Computed values

Pd3Ba2As3 (space group Immm) was studied in PBEsol, where its density of states within about 0.4 eV of the Fermi level equals 0.376 states/eV per atom.

Within r2SCAN+SOC, Sn_Al in AlCo2Si2 (space group P-3m1) (1 out of 9) is found to have a density of states within about 0.4 eV of the Fermi level of 0.310 states/eV per atom.

ReKCl6 (space group Fm-3m) was studied in TM, where its density of states within about 0.4 eV of the Fermi level equals 0.512 states/eV per atom, its spin polarisation near the Fermi level equals 99.54 % and its largest spin moment on one atom equals 1.525 μB.

Within HSE06, neutral V_Pt in Pt2RuSc3 (space group P4/mmm) (periodic cell with 24 atoms) is found to have a density of states within about 0.4 eV of the Fermi level of 0.402 states/eV per atom.

Ir5VNb2 (space group Amm2) was studied in PBEsol, where its density of states within about 0.4 eV of the Fermi level equals 0.744 states/eV per atom, its spin polarisation near the Fermi level equals 3.28 %, its shear modulus (Hill average) equals 163.2 GPa, its Young's modulus (Hill average) equals 416.4 GPa, its highest zone-centre vibration of the computed cell equals 270.2 cm⁻¹ and its largest spin moment on one atom equals 0.477 μB.

Zr substituting for Sc in Sc2RuNi (space group Fm-3m) (1 in 16) was studied in r2SCAN+SOC, where its density of states within about 0.4 eV of the Fermi level equals 0.447 states/eV per atom.

SnPtBaGe2 (space group I4mm) was studied in revTPSS, where its density of states within about 0.4 eV of the Fermi level equals 0.362 states/eV per atom.

Within vdW-DF-cx, neutral Ba_i in Mg4SrBa (space group F-43m) (periodic cell with 24 atoms) is found to have a density of states within about 0.4 eV of the Fermi level of 0.755 states/eV per atom.

Within r²SCAN, neutral V_P (5-fold site) in Cu4La3P4O2 (space group I4/mmm) (periodic cell with 26 atoms) is found to have a density of states within about 0.4 eV of the Fermi level of 0.227 states/eV per atom.

Within HSE06, Al_Ni in Zn3Ni2Nb (space group P4/mmm) (1 out of 8) is found to have a density of states within about 0.4 eV of the Fermi level of 0.386 states/eV per atom.

Within MS-B86bl, neutral V_S (next to 1 Fe and 3 Ni) in Ni4CoFeS8 (space group I-4m2) (periodic cell with 28 atoms) (remark: doubtful) is found to have a density of states within about 0.4 eV of the Fermi level of 0.463 states/eV per atom, a spin polarisation near the Fermi level of -41.25 %, a net spin moment of the cell of 5.029 μB and a largest spin moment on one atom of 2.974 μB.

Neutral V_Zr (6-fold site) in Zr3C2 (space group R-3m) (periodic cell with 35 atoms) was studied in PBEsol, where its density of states within about 0.4 eV of the Fermi level equals 0.607 states/eV per atom.

Within r²SCAN, Ti2TaWAl8 (space group Pm) is found to have a density of states within about 0.4 eV of the Fermi level of 0.483 states/eV per atom.

Neutral V_Pd (site 2 of 2) in InPd6Sb (space group P4/mmm) (periodic cell with 32 atoms) was studied in HISS, where its density of states within about 0.4 eV of the Fermi level equals 0.229 states/eV per atom.

Al_Mn in L12 Pt3Mn (space group Pm-3m) (1 out of 8) was studied in LDA, where its density of states within about 0.4 eV of the Fermi level equals 0.787 states/eV per atom, its spin polarisation near the Fermi level equals 36.81 %, its net spin moment of the cell equals 28.56 μB and its largest spin moment on one atom equals 3.633 μB.

Within v2-sregTM, neutral Al_Mg (site 3 of 3) in AlIn6Mg5 (space group Immm) (periodic cell with 36 atoms) is found to have a density of states within about 0.4 eV of the Fermi level of 0.410 states/eV per atom.

Within r2SCAN+SOC, Ti_Hf (next to 6 N) in Nb2Hf2CN3 (space group P4/mmm) (1 out of 8) is found to have a density of states within about 0.4 eV of the Fermi level of 0.400 states/eV per atom.

TiNi4Cu3 (space group Fmmm) was studied in HSE06, where its density of states within about 0.4 eV of the Fermi level equals 0.384 states/eV per atom.

S_As in AlIn3AsSb3 (space group P3m1) (1 out of 4) was studied in rev-vdW-DF2, where its density of states within about 0.4 eV of the Fermi level equals 0.113 states/eV per atom.

Al4Np (space group C2/c) was studied in LDA (remark: not the ground state), where its density of states within about 0.4 eV of the Fermi level equals 1.520 states/eV per atom, its spin polarisation near the Fermi level equals 67.23 % and its largest spin moment on one atom equals 3.410 μB.

Within r2SCAN+rVV10, Zn substituting for Ni in Ba6NiCu (space group P-31c) (1 in 4) is found to have a density of states within about 0.4 eV of the Fermi level of 1.020 states/eV per atom.

Ag_Rh (site 4 of 5) in Rh10GeAs4 (space group C2/m) (1 out of 30) was studied in PBEsol, where its density of states within about 0.4 eV of the Fermi level equals 0.407 states/eV per atom.

Ge substituting for Al (5-fold site) in LaAl3Si (space group I4mm) (1 in 15) was studied in r²SCAN, where its density of states within about 0.4 eV of the Fermi level equals 0.415 states/eV per atom.

Ni_Pd in Zn2PdMg5 (space group Fmmm) (1 out of 4) was studied in HSE06, where its density of states within about 0.4 eV of the Fermi level equals 0.281 states/eV per atom.